DFT results

formula, symmetry, system, method, remark, result
Ag4CuNiSn2, Pm, -, PET-OMat-S (machine-learned potential), -, VRH shear modulus G 20.92 GPa; VRH-averaged elastic modulus E 57.72 GPa; VRH Poisson's ratio 0.380; longitudinal wave velocity of the polycrystalline aggregate 3.401 km s⁻¹; polycrystalline shear wave velocity 1.498 km s⁻¹; Debye temperature from elastic wave velocities 193.5 K
NbIrPb, "F-43m, No. 216", -, r2SCAN meta-GGA, -, VRH shear modulus G 60.26 GPa; VRH-averaged elastic modulus E 161.9 GPa; c11 253.8 GPa; c12 131.5 GPa; c44 59.67 GPa
Y3Pd2Hg4, C2/m, -, PET-OMAD-S (machine-learned potential), -, VRH shear modulus G 21.14 GPa; VRH-averaged elastic modulus E 58.33 GPa; VRH Poisson's ratio 0.380; longitudinal wave velocity of the polycrystalline aggregate 3.152 km s⁻¹; polycrystalline shear wave velocity 1.389 km s⁻¹; Debye temperature from elastic wave velocities 167.7 K
Rb2LiPF6, "Fm-3m, No. 225", -, PET-MAD-S 1.6+D3(BJ) (machine-learned potential), -, VRH shear modulus G 24.35 GPa; VRH-averaged elastic modulus E 62.52 GPa; c11 65.66 GPa; c12 39.47 GPa; c44 36.85 GPa; VRH Poisson's ratio 0.284
WPS5, "C2/c, No. 15", -, PET-MAD-S 1.6 (machine-learned potential), -, VRH shear modulus G 28.11 GPa; VRH-averaged elastic modulus E 70.90 GPa; VRH Poisson's ratio 0.261; longitudinal wave velocity of the polycrystalline aggregate 4.582 km s⁻¹; polycrystalline shear wave velocity 2.606 km s⁻¹; Debye temperature from elastic wave velocities 310.2 K
Li2InAsI6, R-3, -, MACE-MPA-0 (machine-learned potential), -, VRH shear modulus G 6.66 GPa; VRH-averaged elastic modulus E 16.71 GPa; c11 26.13 GPa; c12 7.99 GPa; c13 5.94 GPa; c33 14.71 GPa
FrCsMnF5, "Pmmm, No. 47", -, DFT (PBEsol), -, VRH shear modulus G 12.04 GPa; VRH-averaged elastic modulus E 30.66 GPa; frequency of the highest optical mode at Γ in the computed cell 546.4 cm⁻¹; highest spin moment of any atom 3.284 μ_B; VRH Poisson's ratio 0.273; longitudinal wave velocity of the polycrystalline aggregate 2.826 km s⁻¹
CoPt12Li3, "P4/mmm, No. 123", -, MACE-MPA-0 (machine-learned potential), -, VRH shear modulus G 80.03 GPa; VRH-averaged elastic modulus E 210.2 GPa; c11 258.3 GPa; c12 150.0 GPa; c13 152.3 GPa; c33 260.9 GPa
ε-indium monoselenide, "P-6m2, No. 187", -, r²SCAN+D3(BJ), -, VRH shear modulus G 15.04 GPa; VRH-averaged elastic modulus E 37.96 GPa; relative total energy (P63/mmc phase taken as zero) -0.22 meV atom⁻¹; VRH Poisson's ratio 0.262
TiFeGa, "I4mm, No. 107", lattice parameters set to VFeGa values, PET-OMat-S (machine-learned potential), -, VRH shear modulus G 43.30 GPa; VRH-averaged elastic modulus E 120.4 GPa; c11 207.2 GPa; c12 154.6 GPa; c13 185.3 GPa; c33 205.1 GPa
RuCo2PtRh2Al6, "Pmm2, No. 25", -, PET-OMat-S (machine-learned potential), -, VRH shear modulus G 93.21 GPa; VRH-averaged elastic modulus E 239.1 GPa; VRH Poisson's ratio 0.283; longitudinal wave velocity of the polycrystalline aggregate 6.097 km s⁻¹; polycrystalline shear wave velocity 3.356 km s⁻¹; Debye temperature from elastic wave velocities 472.8 K
Mg3Au4Al, I4/mmm, -, PET-MAD-S 1.6 (machine-learned potential), -, VRH shear modulus G 28.64 GPa; VRH-averaged elastic modulus E 77.90 GPa; c11 148.2 GPa; c12 46.67 GPa; c13 84.22 GPa; c33 107.5 GPa
Ca2PdGa3Al4, "P-4m2, No. 115", -, PET-OMat-S (machine-learned potential), -, VRH shear modulus G 27.00 GPa; VRH-averaged elastic modulus E 70.65 GPa; c11 91.40 GPa; c12 35.79 GPa; c13 47.08 GPa; c33 118.3 GPa
CuAgSb2O4, "P1, No. 1", -, MACE-MPA-0 (machine-learned potential), -, VRH shear modulus G 14.74 GPa; VRH-averaged elastic modulus E 40.12 GPa; VRH Poisson's ratio 0.360; longitudinal wave velocity of the polycrystalline aggregate 3.442 km s⁻¹; polycrystalline shear wave velocity 1.608 km s⁻¹; Debye temperature from elastic wave velocities 207.9 K
Fe4Pt3Mn, Pmmm, -, MACE-MPA-0 (machine-learned potential), -, VRH shear modulus G 77.99 GPa; VRH-averaged elastic modulus E 203.1 GPa; VRH Poisson's ratio 0.302; longitudinal wave velocity of the polycrystalline aggregate 4.584 km s⁻¹; polycrystalline shear wave velocity 2.441 km s⁻¹; Debye temperature from elastic wave velocities 339.4 K
LaNi3PtAl6, Amm2, -, SevenNet-0 (machine-learned potential), -, VRH shear modulus G 35.48 GPa; VRH-averaged elastic modulus E 97.55 GPa; VRH Poisson's ratio 0.375; longitudinal wave velocity of the polycrystalline aggregate 5.248 km s⁻¹; polycrystalline shear wave velocity 2.350 km s⁻¹; Debye temperature from elastic wave velocities 314.6 K
Li3VSSe3, "R3m, No. 160", -, DFT (PBEsol), -, VRH shear modulus G 4.72 GPa; VRH-averaged elastic modulus E 12.40 GPa; c11 16.56 GPa; c12 5.82 GPa; c13 10.03 GPa
HfRhPb, "Pnma, No. 62", -, PET-OMAD-S (machine-learned potential), -, VRH shear modulus G 34.03 GPa; VRH-averaged elastic modulus E 92.01 GPa; VRH Poisson's ratio 0.352; longitudinal wave velocity of the polycrystalline aggregate 3.312 km s⁻¹; polycrystalline shear wave velocity 1.583 km s⁻¹; Debye temperature from elastic wave velocities 195.6 K
RuAl2, "Fddd, No. 70", -, r2SCAN meta-GGA, -, VRH shear modulus G 114.9 GPa; VRH-averaged elastic modulus E 285.3 GPa; VRH Poisson's ratio 0.241; longitudinal wave velocity of the polycrystalline aggregate 7.348 km s⁻¹; polycrystalline shear wave velocity 4.290 km s⁻¹
NiAs-type MgSe, P63/mmc, -, DFT (PBEsol), -, VRH shear modulus G 35.42 GPa; VRH-averaged elastic modulus E 89.92 GPa; c11 114.1 GPa; c12 47.05 GPa; c13 30.30 GPa
Zr6InBi, "Pm-3, No. 200", -, PET-MAD-S 1.6 (machine-learned potential), -, VRH shear modulus G 48.94 GPa; VRH-averaged elastic modulus E 124.8 GPa; c11 171.6 GPa; c12 52.71 GPa; c44 42.96 GPa; VRH Poisson's ratio 0.275
CdHg4Se2Te3, "I-4m2, No. 119", -, SevenNet-l3i5 (machine-learned potential), -, VRH shear modulus G 11.90 GPa; VRH-averaged elastic modulus E 32.28 GPa; c11 59.07 GPa; c12 21.74 GPa; c13 32.62 GPa; c33 44.65 GPa
LaHg2Al, "Fm-3m, No. 225", -, PET-MAD-S 1.6 (machine-learned potential), -, VRH shear modulus G 8.70 GPa; VRH-averaged elastic modulus E 25.07 GPa; c11 84.52 GPa; c12 63.45 GPa; c44 7.66 GPa; VRH Poisson's ratio 0.441
In2AlP2As, "Cm, No. 8", -, DFT (PBEsol), -, VRH shear modulus G 34.18 GPa; VRH-averaged elastic modulus E 87.98 GPa; VRH Poisson's ratio 0.287; empirically estimated Vickers hardness 5.161 GPa; longitudinal wave velocity of the polycrystalline aggregate 5.063 km s⁻¹
NbTiSn2Se8, C2/m, -, PET-OMat-S (machine-learned potential), -, VRH shear modulus G 17.55 GPa; VRH-averaged elastic modulus E 43.88 GPa; VRH Poisson's ratio 0.250; longitudinal wave velocity of the polycrystalline aggregate 3.158 km s⁻¹; polycrystalline shear wave velocity 1.822 km s⁻¹; Debye temperature from elastic wave velocities 202.2 K
B4Al2PSb5, P3m1, -, PET-OMAD-S (machine-learned potential), -, VRH shear modulus G 48.26 GPa; VRH-averaged elastic modulus E 121.1 GPa; c11 142.0 GPa; c12 52.74 GPa; c13 37.63 GPa; c33 203.5 GPa
WMo5N3, "P3m1, No. 156", -, PET-MAD-S 1.6 (machine-learned potential), -, VRH shear modulus G 96.53 GPa; VRH-averaged elastic modulus E 257.3 GPa; c11 379.1 GPa; c12 193.6 GPa; c13 182.8 GPa; c33 436.8 GPa
Co3AuN, "P-4m2, No. 115", -, SevenNet-0 (machine-learned potential), not the ground state, VRH shear modulus G 52.32 GPa; VRH-averaged elastic modulus E 139.8 GPa; frequency of the highest optical mode at Γ in the computed cell 378.2 cm⁻¹; VRH Poisson's ratio 0.336; longitudinal wave velocity of the polycrystalline aggregate 4.264 km s⁻¹; polycrystalline shear wave velocity 2.119 km s⁻¹
CaRhO6Br, "P312, No. 149", -, MACE-MPA-0+D3(BJ) (machine-learned potential), -, VRH shear modulus G 41.41 GPa; VRH-averaged elastic modulus E 105.0 GPa; c11 165.9 GPa; c12 58.84 GPa; c13 45.82 GPa; c33 85.85 GPa
TiPtSn, "P6_3/mmc, No. 194", -, PET-MAD-S 1.6 (machine-learned potential), -, VRH shear modulus G 47.27 GPa; VRH-averaged elastic modulus E 128.5 GPa; c11 241.5 GPa; c12 174.3 GPa; c13 92.93 GPa; c33 200.7 GPa
Sn2Ge2SeTe3, "I4/mmm, No. 139", -, PET-OMAD-S (machine-learned potential), -, VRH shear modulus G 23.91 GPa; VRH-averaged elastic modulus E 61.95 GPa; c11 134.2 GPa; c12 6.80 GPa; c13 9.80 GPa; c33 133.3 GPa
Ti2Ta5, "I4/mmm, No. 139", -, EAM (force field), -, VRH shear modulus G 58.16 GPa; VRH-averaged elastic modulus E 155.4 GPa; c11 210.5 GPa; c12 137.0 GPa; c13 133.6 GPa; c33 194.2 GPa